Calculated properties

GaFI₂ + HI → GaI₃ + HF (gas-phase protonolysis) by transition-state theory with Eckart tunneling on CCSD(T)//ωB97X-D3(BJ) (remark: the same calculation in ωB97M-V missed its lab check on rates; overstated, as the saddle lies below the reactants; its basis overbinds saddles with such heavy atoms, so the barrier is probably too low) → log10 of the high-pressure-limit rate constant (cm³ molecule⁻¹ s⁻¹) at 100 °C -12.7, log10 of the high-pressure-limit rate constant (cm³ molecule⁻¹ s⁻¹) at 200 °C -12.9, log10 of the high-pressure-limit rate constant (cm³ molecule⁻¹ s⁻¹) at 300 °C -13.0, log10 of the high-pressure-limit rate constant (cm³ molecule⁻¹ s⁻¹) at 400 °C -13.0
gas-phase protolysis Pt(CH3)2(cod) + CH3SH → Pt(CH3S)(CH3)(cod) + CH4, cod: 1,5-cyclooctadiene by transition-state theory with Eckart tunneling on PBE0-D3(BJ)//ωB97X-D3(BJ) (remark: the same calculation in ωB97M-V missed its lab check on rates) → log10 of the high-pressure-limit rate constant (cm³ molecule⁻¹ s⁻¹) at 100 °C -27.1, log10 of the high-pressure-limit rate constant (cm³ molecule⁻¹ s⁻¹) at 200 °C -24.6, log10 of the high-pressure-limit rate constant (cm³ molecule⁻¹ s⁻¹) at 300 °C -23.0, log10 of the high-pressure-limit rate constant (cm³ molecule⁻¹ s⁻¹) at 400 °C -21.8